Computed values

When V solute in orthorhombic IrSi (Pnma, No. 62) (rich limits set by the pure elements or spontaneous vacancies, ignoring other compounds) is calculated with r²SCAN (remark: this method missed its lab check; this route is in doubt), the equilibrium activation energy of diffusion by Ir vacancies, from its most stable site (Ir-rich) is 5.68 eV and the equilibrium activation energy of diffusion by Ir vacancies, from its most stable site (Si-rich) is 3.43 eV.
We ran r²SCAN+rVV10 on an M-phase (P21/c) ZrO2 (-111) film with 6 layers of metal ions and vacuum on both sides (bare, doped with 1 Ce for Zr per 44 Å² cell, dopants in the middle layers) (remark: not checked against measurements) and found that its solution energy (taking up fluorite CeO2 and giving off monoclinic ZrO2) is 0.845 eV per Ce and its magnitude of the change on doping in the vacuum-level step is 0.06 eV.
We ran r²SCAN on HSE06 geometries on Ge on Ga's site next to Mn on Ga's site in wurtzite GaN (P63mc) (charge 0, spin 5/2, about C1 symmetry, nucleus: Ga with 4 N at 1.89 to 2.01 Å, 3.18 Å from the atom with the most spin) (remark: the isotropic part lacks core polarization; in a test radical the isotropic part was over 25% off the all-electron value) and found that its isotropic ⁶⁹Ga hyperfine coupling a is 11.8 MHz and its axial ⁶⁹Ga hyperfine coupling b (A∥ = a + 2b) is 0.54 MHz.
When the reaction O-In(NMe2)2* + NH3 → O-In(NH2)(NMe2)* + HNMe2 (co-reactant's ligand exchange; following O-H* + In(NMe2)3 → O-In(NMe2)2* + HNMe2; the grafted In is bonded to one O and one OH of the surface) on α-cristobalite SiO2(101) with a single-silanol density of 4.9 nm⁻² (1.63 nm² cell) is calculated with HSE06-D3(BJ)//r²SCAN+rVV10 (remark: r2SCAN+rVV10 missed its lab check on barriers; a barrierless path may exist; a higher saddle may lie on the way; a lower path may exist; the saddle covers only a later part of the step; the saddle covers only part of the step; the starting surface has a lower form), the reverse barrier (from the adsorbed products) is 0.09 eV.
When the yttrium-zinc pair (Y_Al–Zn_Al) in AlN (charge +1, spin 1, about C1 symmetry, nucleus: Al with 4 N at 1.87 to 1.91 Å, 4.61 Å from the atom with the most spin) is calculated with HSE, the quadrupole coupling eQVzz/h of ²⁷Al is 5.09 MHz, the field-gradient asymmetry η is 0.35, the net spin on the atom (in its Voronoi cell) is -0.004 electrons, the net s spin on the atom (in its PAW sphere) is -0.003 electrons, the net p spin on the atom (in its PAW sphere) is -0.004 electrons and the net d spin on the atom (in its PAW sphere) is 0.003 electrons.
We ran ωB97X-D3(BJ) on the gas-phase ligand exchange WHF5 + BH3 → WH2F4 + BH2F and found that its W-F distance (reacting bond in the first reactant) is 1.84 Å, its W-F Mayer bond order (reacting bond in the first reactant) is 1.08, its Hirshfeld charge on the W in the first reactant is 0.91 e, its B-H distance (reacting bond in the second reactant) is 1.20 Å, its B-H Mayer bond order (reacting bond in the second reactant) is 0.98 and its Hirshfeld charge on the B in the second reactant is 0.18 e.
We ran RPBE//rev-vdW-DF2 on the reaction Ti(N(CH3)2)2Cl2* + H* → Ti(N(CH3)2)Cl2* + HN(CH3)2* on Si/Ti-terminated C54-TiSi2(131) (axes a < b < c) (remark: this method puts whole depositions too far uphill) and found that its reaction energy (each species adsorbed separately) is -1.63 eV.
When GaP (space group F-43m) doped with 7.7×10²⁰ cm⁻³ Be occupying 3.12% of the Ga sublattice (periodic array of neutral dopants, at the undoped r2SCAN lattice, no spin-orbit coupling) is calculated with HSE06 on r²SCAN geometries (remark: this method missed its lab check), the optical effective mass (undoped host with as many holes in rigid bands) is 0.451 m_e and the unscreened plasma energy (undoped host with as many holes in rigid bands) is 1.54 eV.
We ran LAK on r²SCAN geometries on InSb (space group F-43m) doped with 2.3×10²⁰ cm⁻³ Cd occupying 1.56% of the In sublattice (periodic array of neutral dopants, at the undoped r2SCAN+rVV10 lattice, no spin-orbit coupling) (remark: not checked against measurements) and found that its shift of the valence band edge on doping (aligned at the host's cores) is 0.040 eV, its spectral weight kept by the valence band edge is 98 %, its share of the valence band edge on Cd is 0.9 %, its shift of the conduction band edge on doping (aligned at the host's cores) is 0.030 eV, its spectral weight kept by the conduction band edge is 99 % and its share of the conduction band edge on Cd is 0.4 %.
When an O atom (bonded to 2 In and 2 Zn; 2.96 Å from the defect) at interstitial H (charge +1; as a hydroxyl; nearest metals Zn at 2.4 Å, Ga at 2.4 Å, Zn at 2.6 Å, In at 2.7 Å and Ga at 2.8 Å) in amorphous indium gallium zinc oxide with an atomic ratio of In:Ga:Zn = 1:1:4 is calculated with HSE06 on r²SCAN geometries (remark: such values missed their lab check; a learned potential made the glass; includes a lasting rearrangement of the glass), the quadrupole coupling C_Q of ¹⁷O is 2.22 MHz.
We ran binary-encounter-Bethe (BEB) theory on Hartree-Fock orbitals with an ωB97M-V threshold on gaseous InMeI (name: iodo(methyl)indium) (remark: this method missed its lab check) and found that its peak total electron-impact ionization cross section is 12.7 Å².
We ran RPBE on r²SCAN geometries on nickel diffusion via vacancies in cubic AlRh (Pm-3m, No. 221) (on Al's site, paired with a vacancy of Al) (remark: the same calculation in r2SCAN missed its lab check) and found that its activation energy of diffusion at a fixed vacancy concentration is 2.73 eV.